DFT results

RPBE run on a single H adatom on bare TiN(100) (remark: the same calculation in r2SCAN+rVV10 missed its lab check on barriers; the program warned about an electronic state) finished: E_d (hopping, easiest direction) = 0.561 eV
HSE06//r²SCAN+rVV10 run on Ni_1 on monolayer WSe₂ (remark: the same calculation in r2SCAN+rVV10 missed its lab check on barriers) finished: E_d (hopping, easiest direction) = 0.966 eV
r²SCAN+rVV10 run on one Ir ad-atom on Ir(111) covered by 1.0 ML of pseudomorphic Cu (remark: not checked against measurements; the added element's arrangement is assumed) finished: E_d (hopping, easiest direction) = 0.146 eV, adatom–surface atom exchange barrier, E_ex = 0.216 eV
r²SCAN+rVV10 run on single adatom of Mo on Cu(100) with one quarter of its top-layer sites taken by Ti (remark: not checked against measurements; the adatom is metastable, as it's lower once it enters or rearranges the surface; the added element's arrangement is assumed) finished: E_d (hopping, easiest direction) = 0.758 eV, adatom–surface atom exchange barrier, E_ex = 0.252 eV
RPBE run on single Si atom adsorbed on clean orthorhombic NiSi(010) (Pnma axes, b shortest) (remark: the same calculation in r2SCAN+rVV10 missed its lab check on barriers; the thin slab distorts; the surface is metastable, as it has a lower form) finished: E_d (hopping, easiest direction) = 0.984 eV, surface migration energy by the hopping mechanism, second easiest direction = 1.218 eV
RPBE run on single molybdenum adatom on two pseudomorphic layers of Nb on Mo(110) (remark: not checked against measurements; the added element's arrangement is assumed) finished: E_d (hopping, easiest direction) = 0.271 eV
RPBE run on single Au adatom on θ-TaN(0001), with a full layer of NH in the places of the next N (remark: the same calculation in r2SCAN+rVV10 missed its lab check on barriers; the program warned about an electronic state; an idealized termination) finished: E_d (hopping, easiest direction) = 0.005 eV
r²SCAN+rVV10 run on Rh(100) with a single Rh adatom (remark: this method missed its lab check on barriers; the program warned about an electronic state) finished: E_d (hopping, easiest direction) = 0.937 eV, adatom–surface atom exchange barrier, E_ex = 1.143 eV